DFT results

When Fe2AlSi in P4/mmm is calculated with r2SCAN (remark: metallic, and in good metals electrons carry most of the heat), the B/G ratio is 1.67, the longitudinal wave velocity is 8.07 km/s, the v_t is 4.66 km/s, the average elastic wave velocity v_m is 5.17 km/s, the θ_Debye is 697 K and the minimum lattice thermal conductivity is 2.0 W m⁻¹ K⁻¹. When BaVO3 in C2221, No. 20 is calculated with r2SCAN+U, the compression modulus is 122 GPa. We ran r2SCAN on SrAg2Ga3 in Cmcm, No. 63 and found that its abs. cross section per particle volume (small sphere in water, 400–700 nm) is 12 μm²/μm³ and its abs. cross section per particle volume (small sphere in water, 700–1350 nm) is 3.4 μm²/μm³. We ran r2SCAN+rVV10 on USbSe in P4/nmm, No. 129 and found that its intraband plasma frequency is 4.05 eV, its RMS Fermi velocity is 5.25 ×10⁵ m/s, its product of resistivity and mean free path is 27.0 ×10⁻¹⁶ Ω m², its lowest Drude plasma frequency is 0.56 eV, its maximum plasma frequency is 4.94 eV and its ρλ product along the best axis is 18.8 ×10⁻¹⁶ Ω m². When CuAg3Au4 in I4/mmm is calculated with r2SCAN, the product of resistivity and electron mean free path along the least favourable axis is 10.5 ×10⁻¹⁶ Ω m². We ran r2SCAN on Ti2MnPtC in P4/mmm, No. 123 and found that its number of electrons in occupied 3d states per Ti atom is 2.8, its normalized first moment of the occupied Ti 3d projected density of states about E_F is -2.60 eV, its number of electrons in occupied 3d states per Mn atom is 5.5, its normalized first moment of the occupied Mn 3d projected density of states about E_F is -3.26 eV, its number of electrons in occupied 5d states per Pt atom is 9.0 and its normalized first moment of the occupied Pt 5d projected density of states about E_F is -3.64 eV. We ran r2SCAN on Sc3TiCo2 in Cmcm, No. 63 and found that its Bader volume averaged over Sc sites is 13.5 Å³, its Bader volume averaged over Ti sites is 15.7 Å³ and its Bader volume averaged over Co sites is 24.8 Å³. When MgCr6P4 in P-6m2, No. 187 is calculated with r2SCAN, the compression modulus is 103 GPa.